First-principles data

PBEsol gives neutral interstitial B in intermetallic MoCrPt14 (No. 123) (32-atom simulation cell, with respect to the elemental phases) a formation energy of 0.33 eV.
MACE-MPA-0 (machine-learned potential) gives a neutral Zr vacancy defect in C15 ZrFe2 (24-atom simulation cell, Fe-rich chemical potentials) a formation energy of 2.00 eV.
MACE-MPA-0 (machine-learned potential) predicts that a neutral Ni vacancy defect (next to 2 Ni, 3 Sb and 3 Sn) in Ni3Sn2Sb2 (nickel tin antimonide) (No. 1) (35-atom simulation cell, with respect to the elemental phases) has a formation energy of 0.70 eV.
rev-vdW-DF2 gives a neutral Ir vacancy defect (next to 12 Ir) in intermetallic Ir3Pt (No. 123) (48-atom simulation cell, Ir-rich chemical potentials) (remark: doubtful: it includes the strain energy of another functional's geometry) a formation energy of 1.90 eV.
HSE06 gives a neutral Sr vacancy defect in Cs2Sr2PAs (No. 99) (24-atom simulation cell, with respect to the elemental phases) (remark: doubtful: it includes the strain energy of another functional's geometry) a formation energy of 4.21 eV.
BEEF-vdW gives a neutral Ti vacancy defect in TiNb4C4 (titanium niobium carbide) (No. 87) (36-atom simulation cell, with respect to the elemental phases) (remark: doubtful: it includes the strain energy of another functional's geometry) a formation energy of 3.67 eV.
HSE06 predicts that a neutral In vacancy defect (next to 4 Au, 3 Sb and 3 Sn) in Au4In3SnSb4 (gold indium tin antimonide) (No. 8) (36-atom simulation cell, with respect to the elemental phases) (remark: doubtful: it includes the strain energy of another functional's geometry) has a formation energy of 0.28 eV.
LDA predicts that a neutral Hg vacancy defect (site 2 of 2) in CdHg3S2Te2 (No. 38) (32-atom simulation cell, with respect to the elemental phases) (remark: doubtful: it includes the strain energy of another functional's geometry) has a formation energy of 1.78 eV.